Simulation summary

When inward diffusion of B at the Al-terminated NiAl(100) surface (1.5 B atoms/nm², from its most stable site up to 2.15 Å deep to that 2.15 to 4.3 Å deep) is calculated with RPBE + harmonic transition-state theory on rescaled rev-vdW-DF2 geometries and vibrations (remark: not checked against measurements; a host atom moved far off its site; metastable, as a structure with a displaced host atom lies lower; run without spin, though it may be magnetic; a lower route may have been missed), the base-10 logarithm of the rate constant in s⁻¹ at 200 °C is 3.8, the base-10 logarithm of the rate constant in s⁻¹ at 300 °C is 5.4 and the base-10 logarithm of the rate constant in s⁻¹ at 400 °C is 6.5. When brittle cleavage on a (10-10) plane containing an interstitial hydrogen layer in GaN in P63mc (wurtzite-type, 1 H per planar primitive cell (6.04 at./nm²), electrically neutral cell, fracture through the 1.84 Å gap between atomic planes, Ga and N in the outermost layer of each face) is calculated with PBEsol on rescaled r2SCAN geometries (remark: not checked against measurements; the guests shear the closed cell, which makes the changes in the works too low), the rigid ΔW_sep per H atom (doped minus pure crystal) is -2.97 eV, the ideal cleavage strength (rigid separation, estimated at the opening where the r2SCAN stress peaks) is 18.1 GPa and the relative change in cohesive strength vs. the pure crystal (estimated at the r2SCAN peak-stress separation) is -49.9 %. When the reaction Ru(CH2CHCH2)2(cod)* → Ru(CH2CHCH2)(cod)* + CH2CHCH2* on Ru(0001) precovered with 7.5 NH per nm² (1.59 nm² cell, cod: 1,5-cyclooctadiene) is calculated with harmonic transition-state theory on rev-vdW-DF2 (remark: this method missed its lab check on clean surfaces' barriers; the layer has a lower arrangement that the search missed; may be too fast, as any rise to the separated fragments isn't counted), the log10(k1/s⁻¹), forward step, T = 200 °C is 0.1, the log10(k1/s⁻¹), forward step, T = 300 °C is 2.5, the log10(k1/s⁻¹), forward step, T = 400 °C is 4.1 and the log10(sr) at 300 °C, with sr the reactive sticking coefficient without blocking by the layer is -8.0. We ran GGA-PBEsol on a (110) superlattice composed of the perovskites SrTiO3 and SrHfO3 (1/3 stacking of cation planes, fully relaxed cell, P21 symmetry, pseudocubic setting a ≤ b) (remark: the same calculation in r2SCAN+rVV10 missed its lab check; the cell is polar, so this may be a frozen ferroelectric's response; omits the quantum motion that keeps real SrTiO3 non-polar) and found that its soft phonon frequency for polarization along a is 190 1/cm, its frequency of the soft mode polarized along b is 174 1/cm, its soft TO mode frequency for E ∥ c is 129 1/cm, its proportion of the ionic dielectric response along a arising from the soft phonon is 0.25, its Δε_soft/ε_ion along b is 0.10 and its soft-mode share of the c-axis lattice permittivity is 0.14.